## ScHf2ZrP4 (P2/m)
r²SCAN results
unscreened plasma energy of free electrons: 5.58 eV
least unscreened plasma energy over polarisations: 5.38 eV
lowest plasmon: 19.03 eV
sunlight absorbed by an opaque piece: 44 %
daylight through a 10 nm film: 45 %
width of hyperbolic range: 0.00 eV

## TaVO5 (P21/c)
r²SCAN results
mean Bader basin volume (Ta): 9.1 Å³
mean Bader basin volume (V): 7.8 Å³
mean Bader basin volume (O): 17.2 Å³

## Ba3Mg2In (Cmmm)
r²SCAN results
remark: metallic, and in good metals electrons carry most of the heat
bulk over shear modulus: 1.72
longitudinal sound speed: 2.92 km/s
transverse sound speed: 1.67 km/s
mean sound speed: 1.86 km/s
Debye temperature: 161 K
minimum lattice thermal conductivity: 0.30 W/(m K)

## Ir₂FeTa (P4/mmm)
r²SCAN results
resistivity times mean free path along worst axis: 21.3 ×10⁻¹⁶ Ω m²

## Pt₄NiY₂Si₃ (P-4m2)
r²SCAN results
mean Bader charge (Y): 1.84 e
mean Bader charge (Ni): 0.05 e
mean Bader charge (Pt): -1.65 e
mean Bader charge (Si): 0.95 e

## GaSrSi (P6₃/mmc)
r²SCAN results
mean Bader basin volume (Sr): 20.0 Å³
mean Bader basin volume (Ga): 23.9 Å³
mean Bader basin volume (Si): 27.7 Å³

## Ca₂O₅S (C2/m)
r²SCAN results
volume: 13.6 Å³/atom

## OsK₂Cs₂O₄ (C2/m)
r²SCAN results
volume: 22.1 Å³/atom